Calculated properties

With r²SCAN molecular dynamics, we obtain for one impact of a neutral 5 eV O atom on rearranged form of amorphous Si3N4 with NH2 and NH (incident along the normal, on a line that passes 1.12 Å from N 4.2 Å below the top and 0.41 Å from Si 5.2 Å below the top, slab at 0 K, depths below the host's highest atom, negative above it) (remark: one trajectory, not a mean; a learned potential made the glass) a projectile–nearest-atom separation at 1.2 fs of 2.87 Å, a projectile–nearest-atom separation at 9.2 fs of 2.47 Å, a projectile–nearest-atom separation at 17.2 fs of 2.19 Å, a projectile–nearest-atom separation at 25.2 fs of 2.13 Å, a projectile–nearest-atom separation at 33.1 fs of 2.25 Å and a projectile–nearest-atom separation at 41 fs of 2.27 Å. With r²SCAN molecular dynamics, we obtain for one impact of a neutral 25 eV Kr atom on Si(100)-(2×1):Br with one Br per dimer Si atom (incident along the normal, on a line that passes 0.93 Å from Br 2.1 Å above the top and 0.70 Å from Si at the top, slab at 0 K, depths below the host's highest atom, negative above it) (remark: one trajectory, not a mean) a projectile–nearest-atom separation at 1.3 fs of 4.01 Å, a projectile–nearest-atom separation at 9.8 fs of 3.38 Å, a projectile–nearest-atom separation at 18.4 fs of 2.77 Å, a projectile–nearest-atom separation at 27.3 fs of 2.20 Å, a projectile–nearest-atom separation at 37.7 fs of 1.87 Å and a projectile–nearest-atom separation at 53.6 fs of 2.55 Å.